Computed values

C11H11BrN2O2 (P2_1, monoclinic); r2SCAN+rVV10; principal EFG component Vzz at the Br site 73.0 ×10²¹ V/m²; EFG asymmetry parameter η at the Br site 0.09; modulus of the bromine nuclear quadrupole coupling e²Qq/h 545 MHz; frequency of the uppermost Br NQR line 273 MHz